DFT results

| crystal | space group | functional | bulk resistivity at room temperature [μΩ·cm] |
|---|---|---|---|
| Be5Pd | F-43m | PBEsol | 26 |